Computed values

| Formula | Space group | Theory | E$_{form}$ [eV/atom] |
|---|---|---|---|
| GeRu | No. 62 | PBEsol | -0.3 |
| Pd$_{4}$Ti$_{3}$ | No. 139 | r2SCAN | -0.6 |
| Pb$_{2}$SrTe$_{3}$ | No. 164 | HSE06 | -0.9 |
| Al$_{5}$CoCu$_{2}$Ni$_{2}$ | No. 99 | r2SCAN | -0.5 |